(Ca, Ti)-codoped w-GaN with Ca on 8.33% and Ti on 8.33% of cation sites, (0001) film at 0% biaxial strain, one quasi-random Ga40Ca4Ti4N48 cell, single domain / PBEsol (remark: not checked against measurements) / elastic constant C11: 288 GPa / elastic constant C12: 127 GPa / elastic constant C13: 102 GPa / elastic constant C33: 288 GPa / elastic constant C44: 76 GPa
bare Cu(100), ordered monolayer of the thiol C11H22S (R-SH → RS* + ½ H2, R = undec-10-enyl), 5.26 molecules per nm², 2 per cell / r2SCAN+rVV10 on rev-vdW-DF2 geometries (remark: this kind of calculation missed its lab check; without the metal adatoms that real thiolates bind; such changes were mostly too negative) / change in work function after coating (Δφ): -1.46 eV
dried amorphous SiO2, with strained, exposed Si and 1.4 free OH per nm², N atom (bonded to 2 C and Si, and to Si of the surface) of intact adsorbed SiH(NMe2)3, coverage 0.69 per nm² / r2SCAN+rVV10 (remark: one small patch, and a learned potential made the glass; the surface is metastable, as it has a lower form; at best metastable, as a reacted form is lower) / smallest bonded N–C distance: 1.49 angstrom / maximum N–C bond length: 1.51 angstrom / bond length d(N-Si): 1.86 angstrom / bond length between adsorbate N and surface Si: 1.95 angstrom / height h above the top non-H atom of the adsorbate-free slab: 0.4 angstrom
gaseous AlH(NH3), name: amminehydridoaluminium / G0W0@ωB97X-D3(BJ)//ωB97X-D3(BJ) (remark: not checked against measurements) / vertical ionization energy from occupied level 2 (counted from the HOMO, degenerate levels as one): 10.9 eV / vertical ionization energy from occupied level 3 (counted from the HOMO, degenerate levels as one): 14.4 eV / vertical ionization energy from occupied level 4 (counted from the HOMO, degenerate levels as one): 18.3 eV / vertical ionization energy from occupied level 5 (counted from the HOMO, degenerate levels as one): 29.4 eV
4H-SiC (P63mc), S on C's site next to interstitial H, in its lowest form at each charge / r2SCAN (remark: not checked against measurements) / lowest principal value of the force dipole tensor at defect charge q = +1, Fermi level at the top of the valence band (positive when it dilates the crystal): 15.7 eV / middle principal elastic dipole moment at charge +1, Fermi level at VBM (sign convention: positive expands the crystal): 18.4 eV / highest elastic dipole principal value for the defect with charge +1, Fermi level at the top of the valence band (expansion positive): 19.0 eV
gas-phase insertion Si(CH3)3(N(CH3)2) + SiHCl → CH3N(CH3)Si(CH3)2SiHClCH3 / ωB97X-D3(BJ) / Hirshfeld charge on the less positive Si at the reaction site in the product: 0.24 e / Hirshfeld charge on the more positive Si at the reaction site in the product: 0.31 e
third transition state (TS3) in the aqueous cleavage of the Ge-Si bond of Ge(SiH3)(OH)F-SiH3, a cluster model of SiGe, by F⁻, 3 further explicit waters, etchant at 1 mol/L, associative path; at this point: H transfer / ωB97M-V/SMD//B3LYP-D4 / IAO net charge q(Ge) of the central atom: 1.38 e / IAO charge on the leaving Si: -0.12 e
Mo_2 cluster on the clean InP(110) surface, lowest form found, including any reaction with the surface / HSE06+D3(BJ)//r2SCAN+rVV10 (remark: the same calculation in r2SCAN+rVV10 missed its lab check; an atom lies within the surface; the lowest form lies wholly beneath the top layer; it reacts with the surface, and a lower structure may well be missing) / energy per atom to break the cluster up completely into isolated adatoms on the surface: 0.54 eV / binding energy per atom relative to free atoms (positive = bound): 4.28 eV
amorphous HfO2 surface carrying 6.7 × 10¹⁴ OH/cm², band of the bend of OH bonded to two Hf (mixed with the antisymmetric Hf-O stretch of OH bonded to two Hf; the 5th highest in wavenumber of 5 such; one mode per cell) at the reacting site before the step O-HfCl3* + H2O → O-HfCl2(OH)* + HCl (earlier: HfCl4 binds at O-H and loses Cl as HCl), 1.2 nm² cell / r2SCAN+rVV10 (remark: not checked against measurements; one small patch, and a learned potential made the glass) / surface-normal component of the infrared intensity per cell: 0.6 km/mol
non-crystalline In-Ga oxide of metal composition In:Ga = 3:1, O atom (neighbours Ga at 1.83 Å (which has 5 O), Ga at 1.99 Å (6 O), In at 2.14 Å (5 O), In at 2.36 Å (5 O); 2.85 Å from the defect) at an O vacancy (charge 0; the missing O was bonded to 4 In; nearest metals In at 1.7 Å, In at 2.3 Å, In at 2.6 Å, In at 2.7 Å and Ga at 2.9 Å) / HSE06 on r2SCAN geometries (remark: such values missed their lab check; a learned potential made the glass; it may ionize in a larger cell) / electric quadrupole coupling constant C_Q of the O-17 nucleus: 3.03 MHz / asymmetry ηQ of the quadrupole coupling tensor: 0.25
hafnium disilicide (HfSi2) (Cmcm), (110) face, C49 structure, axes c < a < b, 17.7 Å slab, relaxed in the 1×1 cell, cut between atomic planes 0.70 Å apart, with Si outermost on both sides, on one of the slab's two faces, for the Si atom 2.38 Å below the outermost atom / r2SCAN (remark: r2SCAN probably overstates the clean faces' magnetism; may depend on the slab's thickness; the slab may have begun to change phase, so it may depend on the thickness) / outward displacement from the ideal bulk position: 0.01 angstrom / displacement parallel to the surface from the ideal bulk site: 0.05 angstrom / QTAIM atomic charge: -0.99 e / closest Si–Si separation: 2.391 angstrom / local magnetic moment: 0.00 Bohr magnetons
isolated Ge atom dissolved in sp²-bonded a-BN, charge 0, mean over cells / r2SCAN (remark: not checked against measurements; the glass is a bond-switching model; the guest binds to a flaw of the glass in some cells; a lower path may be missing; the glass settles at the lowest site, which raises the barrier; may be too low, as a lower state was found) / overall barrier to travel 10 Å from the most stable position: 3.79 eV